With PBEsol, we obtain for the (11-20) surface of V2GaC in R3m (7.2 Å film) a vacuum work function of 3.7 eV.
Calculations on the (010) face of Ca3Cu4Si2 in C2/m (4.0-Å-thick slab) with AM05 yield a vacuum work function of 2.4 eV.
With r2SCAN, we obtain for a (001) thin film of Sc2Ti2CBi2 (thickness: approx. 15 Å, indexing: ordered cell, substitution: Hf for outermost Sc) (remark: doubtful) a vacuum work function of 3.4 eV.
With HSE06, we obtain for a (110) thin film of Fe4Ge (≈9-Å-thick layer) (remark: doubtful) a vacuum work function of 3.8 eV.
Calculations on the (10-10) face of Sc4RhPt2Zn in R-3m (6.6-Å-thick slab) with LDA yield a vacuum work function of 3.1 eV.
With HSE06, we obtain for the (110) surface of Nb5WMn4 in P4/mmm (4.3 Å film) a vacuum work function of 4.4 eV.
With PBEsol, we obtain for the (010) face of CrPtNi3 in C2/m (3.6-Å-thick slab) a vacuum work function of 5.1 eV.
With HSE06, we obtain for the (110) face of Sc8AgGa2 in C2/m (8.9-Å-thick slab) a vacuum work function of 3.3 eV.
Calculations on a (110) thin film of PtCuAl (≈8-Å-thick layer) with HISS yield a vacuum work function of 4.5 eV.
With HSE06, we obtain for the (001) surface of FeCr2S4 in C2/m (10.2 Å film) (remark: doubtful: the result may have an error that comes from the set-up or the analysis) a vacuum work function of 5.1 eV.
With PBEsol, we obtain for the (110) face of TaWN2 in Cmc2_1 (4.1-Å-thick slab) a vacuum work function of 3.6 eV.
With PBEsol, we obtain for the (001) face of rocksalt neptunium monosulfide (10.8-Å-thick slab) a vacuum work function of 2.9 eV.
With TASK, we obtain for the (10-10) face of Hf3Pd2In3 in P-62m (6.4-Å-thick slab) a vacuum work function of 3.8 eV.
With PBEsol, we obtain for the (110) face of RuPdGa2 in Fm-3m (8.5-Å-thick slab) a vacuum work function of 4.9 eV.
Calculations on the (110) face of Au2GaSb in I-42d (11.2-Å-thick slab) with r2SCAN (remark: doubtful: the cells may differ in a second way, such as a distortion that only some of them made, so their differences needn't come from the stated change) yield a vacuum work function of 4.6 eV.
With r2SCAN+D3(BJ), we obtain for the (010) face of Pt5PdGe2Si in Amm2 (17.1-Å-thick slab) a vacuum work function of 5.0 eV.
Calculations on the (110) surface of Mn2CoZn in F-43m (4.0 Å film) with r2SCAN yield a vacuum work function of 4.1 eV.
Calculations on the (100) face of BaMg2AgGa in I4mm (9.3-Å-thick slab) with r2SCAN yield a vacuum work function of 3.0 eV.
With r2SCAN, we obtain for the (010) surface of LaAu6 in C2/c (7.8 Å film) a vacuum work function of 4.1 eV.
Calculations on the (10-10) face of Rh2Co in P-3m1 (4.6-Å-thick slab) with HSE06 yield a vacuum work function of 4.5 eV.
Calculations on a (10-11) thin film of Cr8Ru5 (thickness ≈ 8 Å, Mo substituted for the outermost Cr) with HSE06 yield a vacuum work function of 4.4 eV.
Calculations on the (001) surface of NiCuAl in Cmcm (5.7 Å film) with LDA yield a vacuum work function of 4.9 eV.
Calculations on the (100) face of Pd2CuAl in I4/mmm (10.0-Å-thick slab) with r2SCAN yield a vacuum work function of 4.6 eV.
With LDA, we obtain for the (100) surface of Rh2Si in Pnma (10.7 Å film) a vacuum work function of 4.8 eV.